Computed values

clean hexagonal La2O3(0001) surface after substitution of 1.7 O nm⁻² by 2 Br each, 1.20 nm² cell; r2SCAN+rVV10 (remark: from a provisional projection); mean Br-La ICOHP (added Br bonded to 3 La): -2.20 eV; mean Br-La bond order ICOBI (added Br bonded to 3 La): 0.37